Calculated properties

formula	space group	system	method	theoretical band gap [eV]
magnesium zinc vanadium oxide Mg3ZnV2O8	R-3m, #166	+2.4% [0001] uniaxial strain	DFT-PBEsol	0.0